First-principles data

| Compound | Space group | Case | Theory | Remark | Result |
|---|---|---|---|---|---|
| Co2 Pt1 | C2/m | spins parallel | DFT (LDA) | - | largest atomic spin magnetic moment 1.810 Bohr magnetons |
| Ba2HfNbO6 | Fm-3m | +3% biaxial strain in the (111) plane | PBEsol+DMFT | - | largest lasting magnetic moment of any d shell in the paramagnetic regime 0.499 Bohr magnetons; largest instantaneous d-shell magnetic moment 1.485 Bohr magnetons; quasiparticle mass enhancement 1.620 |
| Ge1 Ir1 Pt1 Si1 | Pm | - | r2SCAN+rVV10 | - | density of states within about 0.2 eV of the Fermi energy 0.139 states/eV per atom |
| C$_4$H$_4$N$_8$ | P2$_1$/c | at 1.5 GPa | BEEF-vdW | doubtful | m$_h$* (harmonic average over directions) 4.051 m₀ |
| Pb5 S6 Sn1 | P2/m | at 1.5 GPa | DFT-HSE06 | - | computed direct gap E$_g$,dir 0.389 eV |
| Ca2 Co1 O2 S2 Zn1 | P3m1 | - | DFT-HSE06 | - | density 3.593 g/cc; average nearest-neighbor distance ⟨d$_{NN}$⟩ 2.107 Å; length of lattice vector a 3.763 Å; lattice constant c 11.33 Å; mean distance between the calcium site and the 3 closest atoms 2.288 Å |
| Ba2BiBr | R-3m | on the lattice of Ba2BiI | PET-OMAD-S (machine-learned potential) | - | incompressibility 13 GPa |
| FeRu3Al12 | Amm2 | -1.5% biaxial strain in the (001) plane | SG4 | - | volume 16.3 Å³ per atom |